Task: estimate the PBEsol+DMFT result for Ti2Co3Al (space group P4/mmm).
Answer: maximum dynamically screened moment of a d shell in the paramagnetic state 0.516 μB, largest unscreened (instantaneous) d-shell local moment 1.606 μB and quasiparticle mass enhancement 1.607

Q: What does PBEsol+DMFT give for NbSeSH (space group R3m) (uniaxial strain ε = -4.5% along [112̄0])?
A: The maximum dynamically screened moment of a d shell in the paramagnetic state is 0.000 μB and the largest unscreened (instantaneous) d-shell local moment is 1.653 μB.

Q: What does PBEsol+DMFT give for ordered TiS₁.₅Te₀.₅ (space group P3m1)?
A: The maximum dynamically screened moment of a d shell in the paramagnetic state is 0.100 μB, the largest unscreened (instantaneous) d-shell local moment is 1.519 μB and the quasiparticle mass enhancement is 1.065.

Task: estimate the PBEsol+DMFT result for MnGeTe4 (space group C2/m).
Answer: maximum dynamically screened moment of a d shell in the paramagnetic state 3.704 μB and largest unscreened (instantaneous) d-shell local moment 3.893 μB

Task: estimate the PBEsol+DMFT result for Pt₂FeB (space group Pnma) (with the lattice vectors of FeCo₂B).
Answer: maximum dynamically screened moment of a d shell in the paramagnetic state 0.825 μB, largest unscreened (instantaneous) d-shell local moment 1.834 μB and quasiparticle mass enhancement 1.772

Q: What does PBEsol+DMFT give for NiPt₄Co₂Fe (space group P2/m) (biaxially strained by -0.5% in the (100) plane)?
A: The maximum dynamically screened moment of a d shell in the paramagnetic state is 2.612 μB and the largest unscreened (instantaneous) d-shell local moment is 2.845 μB.

Q: What does PBEsol+DMFT give for ZnNi₂Y₂ (space group Immm)?
A: The maximum dynamically screened moment of a d shell in the paramagnetic state is 0.035 μB, the largest unscreened (instantaneous) d-shell local moment is 0.994 μB and the quasiparticle mass enhancement is 1.113.

Q: What does PBEsol+DMFT give for In₂CoAu₃ (space group P3m1)?
A: The maximum dynamically screened moment of a d shell in the paramagnetic state is 1.171 μB, the largest unscreened (instantaneous) d-shell local moment is 1.699 μB and the quasiparticle mass enhancement is 2.995.